Computed values

crystal; space group; method; remark; energy of formation [eV/atom]
monoclinic Ba3Mg2ZnCu6; C2/m, No. 12; r2SCAN; -; -0.07
trigonal ordered ZrPtSe3.5Te0.5; P3m1, No. 156; rVV10; -; -0.82
tetragonal BaSnF4; P4/mmm, No. 123; r2SCAN; -; -3.19
HfZr2Cu; P4/mmm; PBEsol; -; -0.10
rhombohedral NaRhSSe; R3m, No. 160; PBEsol; -; -0.74
rhombohedral ordered Mg0.4Zn0.6O; R-3m, No. 166; PBEsol; -; -1.96
Ta2GeSi3; C2; HSE06; doubtful: it includes the strain energy of another functional's geometry; -0.42
orthorhombic Fe5Ge; Cmmm, No. 65; TM; doubtful: it includes the strain energy of another functional's geometry; -0.09
orthorhombic TiTaW6; Amm2, No. 38; r2SCAN+SOC; -; -0.06
BaAu2Zn2; I4/mmm; PBEsol; -; -0.47
WTiMo2C4; Pmm2; SCAN+rVV10; doubtful: it includes the strain energy of another functional's geometry; -0.13
orthorhombic TiIrPtFe; Pmmm, No. 47; PBEsol; -; -0.63
hexagonal CaInAl; P-62m, No. 189; PET-OMat-S (machine-learned potential); -; -0.29
Sr2CaZn; P4mm; SevenNet-0 (machine-learned potential); -; -0.11
tetragonal ZnPd5As; P4/mmm, No. 123; PBEsol+SOC; doubtful: it includes the strain energy of another functional's geometry; -0.40
tetragonal Ca5Ga; P4/mmm, No. 123; PBEsol; -; -0.15
Ba2CuAgO3; Cm; r2SCAN; -; -1.74
tetragonal Sn3Ge2C; I-4m2, No. 119; r2SCAN; -; 0.46
rhombohedral Ag2PbSnCl6; R3, No. 146; PET-OMat-S (machine-learned potential); -; -1.00
cubic ordered Sn0.375Ge0.625; P-43m, No. 215; r2SCAN; -; 0.05
cubic InNbO4; F-43m, No. 216; optB88-vdW; -; -2.19
orthorhombic Sc2Ni2Sn; Cmmm, No. 65; HSE06; -; -0.64
monoclinic ordered Ga0.625Al0.375Sb0.875As0.125; Pm, No. 6; TM; doubtful: it includes the strain energy of another functional's geometry; -0.08
tetragonal ordered Ba0.5Ca0.5Te; P4/mmm, No. 123; RPA@r2SCAN; -; -1.91